Calculated properties

pristine TiN(100), reaction Mo(NtBu)2(NMe2)2 → Mo(NtBu)2(NMe2)* + NMe2* (Mo(NtBu)2(NMe2)2 = bis(tert-butylimido)bis(dimethylamido)molybdenum) at a full inhibitor layer of bis(dimethylamino)dimethylsilane (bound by SiMe2(NMe2)2 → SiC4H12N* + C2H6N*; 1.1 per nm²), 1.78 nm² cell | rev-vdW-DF2//r2SCAN+rVV10 (remark: not checked against measurements; a product has no bond to the surface, and might desorb) | energy of the adsorbed products relative to the separated reactants 0.22 eV
clean Si(001)-2×1 with rebonded SB steps, reaction Si2H6(g) → Si2H5* + H* (dissociative adsorption) at two neighbouring rebonded atoms at a step's foot (bare Si and bare Si), 4.73 nm² cell | r2SCAN+rVV10 (remark: not checked against measurements; a structure isn't fully relaxed; the steps were kept buckled, though a level form with spins is lower in some methods) | reaction energy with the separated reactants as the zero of energy, to the product -2.56 eV
SiH* + * → H* + Si* on Mo(321), with * a surface site | optB88-vdW//rev-vdW-DF2 (remark: not checked against measurements) | surface reaction energy ΔE, each adsorbate in its own cell -0.70 eV
amorphous SiO2 network, reaction Si-O + NH3 → Si-NH2 + H-O of one molecule with one Si-O bond, at one 1.63 Å bond picked as typical, with the attacked Si bonded to 4 O, and the leaving O to 2 Si at an angle of 126° to the bond | PBE0-D3(BJ) on r2SCAN+rVV10 geometries (remark: the same calculation in r2SCAN+rVV10 missed its lab check on reaction energies; a learned potential made the glass) | net reaction energy E_rxn (reference: molecule in vacuum and empty glass matrix, negative values favorable) 1.11 eV
loss of one H atom from adsorbed CH3CHCH2N(CH3)CH3 to the Ni/Si-terminated NiSi(111) surface, leaving CH3CCH2N(CH3)CH3* and H* | RPBE//rev-vdW-DF2 (remark: not checked against measurements) | surface reaction energy ΔE, each adsorbate in its own cell 0.06 eV
amorphous HfO2 with 6.7 OH per nm², reaction [C6H5S]* + HfCl4 → Cl* + [C6H5S]HfCl3 at a full inhibitor layer of benzenethiol (bound by PhSH + OH* → C6H5S* + H2O; 4.2 per nm²), less one molecule per cell,, 1.19 nm² cell | rev-vdW-DF2//r2SCAN+rVV10 (remark: not checked against measurements; one patch of a glass that a learned potential made) | reaction energy from the separated reactants to the separated products 0.11 eV
the reaction SiH4* → SiH3* + H* on Rh(111) precovered with 1.9 acac per nm², 1.57 nm² cell, acac: acetylacetonate | rev-vdW-DF2 (remark: not checked against measurements; an adsorbed state may be short-lived; it may split as it lands) | surface reaction energy ΔE, each adsorbate in its own cell -1.97 eV
the reaction Mo(NH3)Cl2* → Mo(HCl)(NH2)Cl* on Mo/N-terminated β-Mo2N(001) | r2SCAN+rVV10//rev-vdW-DF2 (remark: this method puts whole depositions too far uphill) | surface reaction energy ΔE, each adsorbate in its own cell 1.49 eV
the reaction AlH(CH3)2Cl* → AlH(CH3)2* + Cl* on Al/Co-terminated CoAl(110) | r2SCAN+rVV10//rev-vdW-DF2 (remark: this method puts whole depositions too far uphill; the slab's lower magnetic state isn't used) | surface reaction energy ΔE, each adsorbate in its own cell -0.56 eV
amorphous WO3 with 4.1 OH per nm² (a model of tungsten's native oxide), reaction MoO2Cl2 → MoO2Cl* + Cl*, 1.46 nm² cell | optB88-vdW//r2SCAN+rVV10 (remark: not checked against measurements; one patch of a glass that a learned potential made) | energy of the adsorbed products relative to the separated reactants -0.61 eV
elementary step SiHCl* + * → SiCl* + H* on C54-TiSi2(111) with Si termination | rev-vdW-DF2 (remark: not checked against measurements) | surface reaction energy ΔE, each adsorbate in its own cell 0.04 eV
loss of one H atom from adsorbed CNH to the Co/Si-terminated CoSi(100) surface, leaving CN* and H* | r2SCAN+rVV10//rev-vdW-DF2 (remark: not checked against measurements; the slab's lower magnetic state isn't used) | surface reaction energy ΔE, each adsorbate in its own cell 0.31 eV
C96H54 model of a-C:H at 36 at% H, reaction C=C + HF → C(F)-CH of one molecule with one C=C bond, lowest found in a search over such bonds | rev-vdW-DF2 on r2SCAN+rVV10 geometries (remark: the same calculation in r2SCAN+rVV10 missed its lab check on reaction energies; the glass is a bond-switching model) | net reaction energy E_rxn (reference: molecule in vacuum and empty glass matrix, negative values favorable) -1.16 eV
the reaction Al(CH3)3* + WOCl4* → Al(CH3)3Cl* + WOCl3* on W(110) | RPBE//rev-vdW-DF2 (remark: this method puts whole depositions too far uphill; a bond is so stretched that an adsorbate may be little more than its pieces) | surface reaction energy ΔE, each adsorbate in its own cell -1.49 eV
cyclo[C(CH)CH(O)CHCCCH]_ad → CHCCHCCCHCHO_ad on the (10-11) surface of Ru | RPBE//rev-vdW-DF2 (remark: not checked against measurements) | surface reaction energy ΔE, each adsorbate in its own cell -0.74 eV
clean GaN(10-10), reaction Ge (adatom) + Ga (top layer) → Ge (top layer) + Ga (adatom) (an adatom's exchange into the top layer), 1.32 nm² cell | HSE06-D3(BJ)//r2SCAN+rVV10 (remark: not checked against measurements) | reaction energy (ΔE_rxn) -0.52 eV
OH-terminated wurtzite ZnO(0001) with a bridging hydroxyl density of 5.6 nm⁻², reaction O-H* + Hf(NMe2)4 → O-Hf(NMe2)3* + HNMe2 (Hf(NMe2)4 = tetrakis(dimethylamido)hafnium), 1.08 nm² cell | HSE06-D3(BJ)//r2SCAN+rVV10 (remark: not checked against measurements; the polar slab has an unscreened field) | energy of the adsorbed products relative to the separated reactants -3.78 eV | reaction energy from the separated reactants to the separated products -2.85 eV | reaction energy from the separated reactants to the separated products, with the surface annealed -3.63 eV | E_des of the gaseous product 0.93 eV
the reaction NO* → N* + O* on Co(0001) | rev-vdW-DF2 (remark: not checked against measurements) | surface reaction energy ΔE, each adsorbate in its own cell -1.62 eV
otherwise H-covered 4H-SiC(000-1) with bilayer steps, reaction SiH2(g) → SiH2* (addition to dangling bonds; the Si atom bridges the two sites) at an atom of a step's edge and a top atom bonded to it (bare Si and bare C), 2.62 nm² cell | rev-vdW-DF2//r2SCAN+rVV10 (remark: not checked against measurements; a structure isn't fully relaxed) | reaction energy with the separated reactants as the zero of energy, to the product -3.18 eV
amorphous Ta2O5 surface with an OH density of 4.7 nm⁻², reaction [C2H5O]* + Ru(tmm)(CO)3 → [C2H5O]Ru(tmm)(CO)2* + CO (Ru(tmm)(CO)3 = tricarbonyl(trimethylenemethane)ruthenium) at a full inhibitor layer of ethanol (bound by EtOH + OH* → C2H5O* + H2O; 4.7 per nm²), less one molecule per cell,, 1.27 nm² cell | ωB97M-V//r2SCAN+rVV10 (remark: not checked against measurements; one patch of a glass that a learned potential made; the slab has a lower form) | energy of the adsorbed products relative to the separated reactants 0.60 eV | reaction energy from the separated reactants to the separated products 0.76 eV
dissociation of surface-bound cyclo[CH(SiI3)CHCHCHCH] into cyclo[CH(SiI2)CHCHCHCH]* and I* on CoSi2(111) terminated by Si | rev-vdW-DF2 (remark: not checked against measurements) | surface reaction energy ΔE, each adsorbate in its own cell -1.19 eV
H atom transfer from adsorbed Si3H8 to the Si-terminated Mo3Si(110) surface, leaving SiH3SiHSiH3* | RPBE//rev-vdW-DF2 (remark: not checked against measurements; an adsorbate has partly split) | surface reaction energy ΔE, each adsorbate in its own cell -0.27 eV
loss of one H atom from adsorbed NH2 to the Al/Ni-terminated NiAl(110) surface, leaving NH* and H* | RPBE//rev-vdW-DF2 (remark: not checked against measurements) | surface reaction energy ΔE, each adsorbate in its own cell -0.01 eV
amorphous Al2O3 with 7.2 OH per nm², reaction SiMe2(tBu)(NMe2) → SiMe2(tBu)* + NMe2* (SiMe2(tBu)(NMe2) = (tert-butyl)(dimethylamino)dimethylsilane), 1.11 nm² cell | r2SCAN+rVV10 (remark: not checked against measurements; one patch of a glass that a learned potential made; other bonds change too; the slab has a lower form) | energy of the adsorbed products relative to the separated reactants -1.02 eV
amorphous Si3N4 with 4.3 NH2 and 4.3 NH per nm², reaction N-H* + HfI4 → N-HfI3* + HI at a full inhibitor layer of acetylacetone (enol) (bound by Hacac + NH2* → C5H7O2* + NH3; 3.4 per nm²), less one molecule per cell,, 1.16 nm² cell | HSE06-D3(BJ)//r2SCAN+rVV10 (remark: not checked against measurements; its edge-sharing tetrahedra may be unusually reactive; one patch of a glass that a learned potential made; the slab has a lower form) | reaction energy from the separated reactants to the separated products -0.06 eV
step in which adsorbed Al(C2H5)3F and adsorbed RuF4 react to give adsorbed Al(C2H5)2F and adsorbed Ru(C2H5)F4 on Al-terminated RuAl(100) | rev-vdW-DF2 (remark: this method puts whole depositions too far uphill) | surface reaction energy ΔE, each adsorbate in its own cell -0.23 eV
hydroxylated β-Ga2O3(010), with 5.8 terminal OH and 5.8 bridging OH per nm², reaction O-H* + TiCl4 → O-TiCl3* + HCl (first ligand exchange), 1.37 nm² cell | r2SCAN+rVV10 (remark: not checked against measurements; other bonds change too) | reaction energy from separated reactants to separated products -0.95 eV | energy of the adsorbed products relative to the separated reactants, before desorption -1.46 eV | desorption energy of the gas-phase product 0.51 eV
loss of one H atom from adsorbed Sc(C2H5)Br2 to the Al/Sc-terminated Al3Sc(111) surface, leaving Sc(C2H4)Br2* and H* | optB88-vdW//rev-vdW-DF2 (remark: this method puts whole depositions too far uphill) | surface reaction energy ΔE, each adsorbate in its own cell 0.09 eV
reaction Sc(acac)2* → Sc(acac)* + acac* on Sc/Si-terminated ScSi(010) (axes c < a < b), acac: acetylacetonate | r2SCAN+rVV10//rev-vdW-DF2 (remark: this method puts whole depositions too far uphill; the program warned about an electronic state) | surface reaction energy ΔE, each adsorbate in its own cell 1.86 eV
bare Cu(111), reaction Hf(NMe2)4 → Hf(NMe2)3* + NMe2* (Hf(NMe2)4 = tetrakis(dimethylamido)hafnium) at a full inhibitor layer of butyl(dimethylamino)dimethylsilane (bound by SiMe2(nBu)(NMe2) → SiC8H20N* + ½ H2; 1.3 per nm²), 1.48 nm² cell | rev-vdW-DF2//r2SCAN+rVV10 (remark: not checked against measurements; the inhibitors move aside, over an unknown barrier) | energy of the adsorbed products relative to the separated reactants 0.55 eV
H atom transfer from adsorbed CH3 to the Si-terminated NiSi2(111) surface, leaving CH2* | optB88-vdW//rev-vdW-DF2 (remark: not checked against measurements) | surface reaction energy ΔE, each adsorbate in its own cell 1.02 eV
Al(CH3)I* -> Al(CH3)* + I* on γ-TiAl(110) with Al termination | RPBE//rev-vdW-DF2 (remark: this method puts whole depositions too far uphill) | surface reaction energy ΔE, each adsorbate in its own cell -0.03 eV